Computed values

Task: estimate the ωB97X-D3(BJ) result for gaseous NbF5(NMe3)⁻ (doublet, anion of: pentafluoro(trimethylamine)niobium).
Answer: Hirshfeld partial charge on niobium 0.73 e, lowest net atomic charge on F from Hirshfeld population analysis -0.39 e, most positive F net atomic charge by Hirshfeld partitioning -0.31 e, trimethylamine ligand Hirshfeld charge 0.03 e, Hirshfeld spin population on the Nb atom 0.81 and minimum F atomic spin population (Hirshfeld) 0.00